We ran the Boltzmann equation for a metal (on r²SCAN's electron-phonon coupling, with PBEsol's spin-orbit correction) on rhombohedral In3Ir2Li3 in R3m, No. 160 and found that its r2SCAN electron mean free path at 300 K, including any spin-orbit correction is 10.8 nm, its electron-phonon resistivity ρe-ph at T = 300 K is 15.91 uOhm cm, its r2SCAN resistivity of a square wire of width 8 nm at 300 K, including any spin-orbit correction is 26.8 uOhm cm, its Drude relaxation time at 300 K (r2SCAN, with any spin-orbit correction) is 13.4 fs, its resistivity anisotropy ρ_max/ρ_min (r2SCAN, with any spin-orbit correction) is 2.36 and its phonon-limited resistivity at 300 K along the most conductive direction (r2SCAN, with any spin-orbit correction) is 12.85 uOhm cm.
We ran phonons alone in r²SCAN, at 300 K on ZrNbAl6 in P4/mmm and found that its r2SCAN electron mean free path at 300 K, including any spin-orbit correction is 17.5 nm and its electron-phonon resistivity ρe-ph at T = 300 K is 17.80 uOhm cm.
When rhombohedral PtTe in R-3m, No. 166 is calculated with the Boltzmann equation for a metal (on r²SCAN's electron-phonon coupling, with PBEsol's spin-orbit correction), the r2SCAN electron mean free path at 300 K, including any spin-orbit correction is 8.8 nm, the ρph(300 K) from r2SCAN with any SOC correction is 15.39 uOhm cm, the r2SCAN resistivity of a square wire of width 8 nm at 300 K, including any spin-orbit correction is 24.9 uOhm cm, the Drude relaxation time at 300 K (r2SCAN, with any spin-orbit correction) is 10.8 fs, the ratio of the resistivity along the least conductive direction to that along the most conductive is 2.41 and the ρph(300 K) along the most conductive axis is 12.39 uOhm cm.
We ran phonons alone in r²SCAN, at 300 K on monoclinic Pd4Ba3As4 in C2/m, No. 12 and found that its r2SCAN electron mean free path at 300 K, including any spin-orbit correction is 2.8 nm and its electron-phonon resistivity ρe-ph at T = 300 K is 99.69 uOhm cm.
When NaTl-type AlLi is calculated with phonons alone in r²SCAN, at 300 K, the r2SCAN electron mean free path at 300 K, including any spin-orbit correction is 15.7 nm and the ρph(300 K) from r2SCAN with any SOC correction is 39.18 uOhm cm.
We ran phonons alone in r²SCAN, at 300 K on orthorhombic Ag2Sr in Imma, No. 74 and found that its r2SCAN electron mean free path at 300 K, including any spin-orbit correction is 19.2 nm and its electron-phonon resistivity ρe-ph at T = 300 K is 10.16 uOhm cm.
We ran phonons alone in r²SCAN, at 300 K on Zr2Be2Zn in Cmmm and found that its r2SCAN electron mean free path at 300 K, including any spin-orbit correction is 4.8 nm and its ρph(300 K) from r2SCAN with any SOC correction is 32.15 uOhm cm.
When La2Rh2Sn in C2/c is calculated with the Boltzmann equation for a metal (on r²SCAN's electron-phonon coupling, with PBEsol's spin-orbit correction), the r2SCAN electron mean free path at 300 K, including any spin-orbit correction is 1.8 nm, the ρph(300 K) from r2SCAN with any SOC correction is 167.81 uOhm cm, the r2SCAN resistivity of a square wire of width 8 nm at 300 K, including any spin-orbit correction is 170.9 uOhm cm, the Drude relaxation time at 300 K (r2SCAN, with any spin-orbit correction) is 5.4 fs, the ratio of the resistivity along the least conductive direction to that along the most conductive is 1.30 and the ρph(300 K) along the most conductive axis is 144.17 uOhm cm.
We ran the Boltzmann equation for a metal (on r²SCAN's electron-phonon coupling, with PBEsol's spin-orbit correction) on tetragonal Sn3ZnBa in I4mm, No. 107 and found that its r2SCAN electron mean free path at 300 K, including any spin-orbit correction is 7.2 nm, its ρph(300 K) from r2SCAN with any SOC correction is 23.21 uOhm cm, its r2SCAN resistivity of a square wire of width 8 nm at 300 K, including any spin-orbit correction is 26.5 uOhm cm, its Drude relaxation time at 300 K (r2SCAN, with any spin-orbit correction) is 6.7 fs, its ratio of the resistivity along the least conductive direction to that along the most conductive is 9.94 and its ρph(300 K) along the most conductive axis is 16.25 uOhm cm.
We ran the Boltzmann equation for a metal (on r²SCAN's electron-phonon coupling, with PBEsol's spin-orbit correction) on Hf3C2N in P-3m1 and found that its r2SCAN electron mean free path at 300 K, including any spin-orbit correction is 16.0 nm, its electron-phonon resistivity ρe-ph at T = 300 K is 10.42 uOhm cm, its r2SCAN resistivity of a square wire of width 8 nm at 300 K, including any spin-orbit correction is 26.0 uOhm cm, its Drude relaxation time at 300 K (r2SCAN, with any spin-orbit correction) is 15.8 fs, its resistivity anisotropy ρ_max/ρ_min (r2SCAN, with any spin-orbit correction) is 1.76 and its phonon-limited resistivity at 300 K along the most conductive direction (r2SCAN, with any spin-orbit correction) is 8.92 uOhm cm.
We ran the Boltzmann equation for a metal (on r²SCAN's electron-phonon coupling, with PBEsol's spin-orbit correction) on orthorhombic Zr3CBi in Cmcm, No. 63 and found that its r2SCAN electron mean free path at 300 K, including any spin-orbit correction is 4.7 nm, its ρph(300 K) from r2SCAN with any SOC correction is 52.28 uOhm cm, its r2SCAN resistivity of a square wire of width 8 nm at 300 K, including any spin-orbit correction is 47.4 uOhm cm, its Drude relaxation time at 300 K is 10.67 fs, its resistivity anisotropy ρ_max/ρ_min (r2SCAN, with any spin-orbit correction) is 2.97 and its phonon-limited resistivity at 300 K along the most conductive direction (r2SCAN, with any spin-orbit correction) is 33.68 uOhm cm.
We ran the Boltzmann equation for a metal (on r²SCAN's electron-phonon coupling, with PBEsol's spin-orbit correction) on Ta3S2 in I4/mmm (remark: relaxed again to a c axis 9% longer than its try's) and found that its r2SCAN electron mean free path at 300 K, including any spin-orbit correction is 5.4 nm and its electron-phonon resistivity ρe-ph at T = 300 K is 37.01 uOhm cm.
We ran phonons alone in r²SCAN, at 300 K on rhombohedral Sr2N in R-3m, No. 166 and found that its r2SCAN electron mean free path at 300 K, including any spin-orbit correction is 44.8 nm and its ρph(300 K) from r2SCAN with any SOC correction is 8.43 uOhm cm.
We ran the Boltzmann equation for a metal (on r²SCAN's electron-phonon coupling, with PBEsol's spin-orbit correction) on AgSbTe in C2/m and found that its r2SCAN electron mean free path at 300 K, including any spin-orbit correction is 7.0 nm, its electron-phonon resistivity ρe-ph at T = 300 K is 120.42 uOhm cm, its r2SCAN resistivity of a square wire of width 8 nm at 300 K, including any spin-orbit correction is 167.6 uOhm cm, its Drude relaxation time at 300 K (r2SCAN, with any spin-orbit correction) is 12.4 fs, its resistivity anisotropy ρ_max/ρ_min (r2SCAN, with any spin-orbit correction) is 4.35 and its phonon-limited resistivity at 300 K along the most conductive direction (r2SCAN, with any spin-orbit correction) is 63.95 uOhm cm.
We ran phonons alone in r²SCAN, at 300 K on orthorhombic Sc4SeS3 in Cmmm, No. 65 and found that its r2SCAN electron mean free path at 300 K, including any spin-orbit correction is 3.8 nm and its ρph(300 K) from r2SCAN with any SOC correction is 43.00 uOhm cm.
When hexagonal ZrScN in P-6m2, No. 187 is calculated with phonons alone in r²SCAN, at 300 K, the r2SCAN electron mean free path at 300 K, including any spin-orbit correction is 10.0 nm and the electron-phonon resistivity ρe-ph at T = 300 K is 48.06 uOhm cm.
We ran the Boltzmann equation for a metal (on r²SCAN's electron-phonon coupling, with PBEsol's spin-orbit correction) on Y5Ni2Bi in I4/mcm and found that its r2SCAN electron mean free path at 300 K, including any spin-orbit correction is 1.4 nm, its ρph(300 K) from r2SCAN with any SOC correction is 265.82 uOhm cm, its r2SCAN resistivity of a square wire of width 8 nm at 300 K, including any spin-orbit correction is 249.8 uOhm cm, its Drude relaxation time at 300 K is 5.95 fs, its resistivity anisotropy ρ_max/ρ_min (r2SCAN, with any spin-orbit correction) is 1.31 and its phonon-limited resistivity at 300 K along the most conductive direction (r2SCAN, with any spin-orbit correction) is 224.36 uOhm cm.
We ran the Boltzmann equation for a metal (on r²SCAN's electron-phonon coupling, with PBEsol's spin-orbit correction) on Ta4SiC2 in Cmcm and found that its r2SCAN electron mean free path at 300 K, including any spin-orbit correction is 4.2 nm, its electron-phonon resistivity ρe-ph at T = 300 K is 66.14 uOhm cm, its r2SCAN resistivity of a square wire of width 8 nm at 300 K, including any spin-orbit correction is 77.0 uOhm cm, its Drude relaxation time at 300 K (r2SCAN, with any spin-orbit correction) is 10.0 fs, its resistivity anisotropy ρ_max/ρ_min (r2SCAN, with any spin-orbit correction) is 1.52 and its phonon-limited resistivity at 300 K along the most conductive direction (r2SCAN, with any spin-orbit correction) is 53.07 uOhm cm.
When fluorite-type Sn2Pt is calculated with the Boltzmann equation for a metal (on r²SCAN's electron-phonon coupling, with PBEsol's spin-orbit correction), the r2SCAN electron mean free path at 300 K, including any spin-orbit correction is 11.7 nm, the ρph(300 K) from r2SCAN with any SOC correction is 14.52 uOhm cm, the r2SCAN resistivity of a square wire of width 8 nm at 300 K, including any spin-orbit correction is 26.8 uOhm cm, the Drude relaxation time at 300 K is 11.5 fs, the resistivity anisotropy ρ_max/ρ_min (r2SCAN, with any spin-orbit correction) is 1.00 and the phonon-limited resistivity at 300 K along the most conductive direction (r2SCAN, with any spin-orbit correction) is 14.52 uOhm cm.
We ran phonons alone in r²SCAN, at 300 K on tetragonal ScGeO in P4/nmm, No. 129 and found that its r2SCAN electron mean free path at 300 K, including any spin-orbit correction is 11.1 nm and its electron-phonon resistivity ρe-ph at T = 300 K is 12.82 uOhm cm.
When hexagonal GaRhTa in P-62m, No. 189 is calculated with the Boltzmann equation for a metal (on r²SCAN's electron-phonon coupling, with PBEsol's spin-orbit correction), the r2SCAN electron mean free path at 300 K, including any spin-orbit correction is 3.0 nm, the electron-phonon resistivity ρe-ph at T = 300 K is 93.63 uOhm cm, the r2SCAN resistivity of a square wire of width 8 nm at 300 K, including any spin-orbit correction is 62.2 uOhm cm, the Drude relaxation time at 300 K (r2SCAN, with any spin-orbit correction) is 5.6 fs, the resistivity anisotropy ρ_max/ρ_min (r2SCAN, with any spin-orbit correction) is 2.50 and the phonon-limited resistivity at 300 K along the most conductive direction (r2SCAN, with any spin-orbit correction) is 56.20 uOhm cm.
We ran phonons alone in r²SCAN, at 300 K on orthorhombic PdMg4La in Pmma, No. 51 and found that its r2SCAN electron mean free path at 300 K, including any spin-orbit correction is 4.0 nm and its electron-phonon resistivity ρe-ph at T = 300 K is 51.31 uOhm cm.
When tetragonal Ti2ZrHfP2 in I4mm, No. 107 is calculated with the Boltzmann equation for a metal (on r²SCAN's electron-phonon coupling, with PBEsol's spin-orbit correction), the r2SCAN electron mean free path at 300 K, including any spin-orbit correction is 9.7 nm, the electron-phonon resistivity ρe-ph at T = 300 K is 19.35 uOhm cm, the r2SCAN resistivity of a square wire of width 8 nm at 300 K, including any spin-orbit correction is 30.8 uOhm cm, the Drude relaxation time at 300 K (r2SCAN, with any spin-orbit correction) is 19.0 fs, the resistivity anisotropy ρ_max/ρ_min (r2SCAN, with any spin-orbit correction) is 3.93 and the phonon-limited resistivity at 300 K along the most conductive direction (r2SCAN, with any spin-orbit correction) is 14.54 uOhm cm.
We ran phonons alone in r²SCAN, at 300 K on Sc3As2Se in Immm and found that its r2SCAN electron mean free path at 300 K, including any spin-orbit correction is 11.6 nm and its electron-phonon resistivity ρe-ph at T = 300 K is 16.96 uOhm cm.